crystal	case	functional	remark	¹⁷⁷Hf HFC principal value A_ii (lowest in magnitude) [MHz]	hafnium-177 hyperfine interaction tensor eigenvalue with the middle absolute value [MHz]	¹⁷⁷Hf A-tensor eigenvalue of largest magnitude [MHz]
baddeleyite-type HfO2	Sn–H complex (Sn_Hf–H_i), charge 0, spin 1/2, about C1 symmetry, nucleus: Hf with 7 O at 2.06 to 2.23 Å, 3.95 Å from the atom with the most spin	HSE06	this charge is never the stable one; the isotropic part lacks core polarization	6.12	6.49	8.62